SCAN+rVV10 gives an isolated sheet of HfNAt (space group Pmmn) (1 layer thick) (remark: doubtful) a hole effective mass (harmonic mean over directions) of 0.233 m0.
r²SCAN predicts that B₅PAs₃Sb (space group R3m) has a hole effective mass (harmonic mean over directions) of 0.276 m0.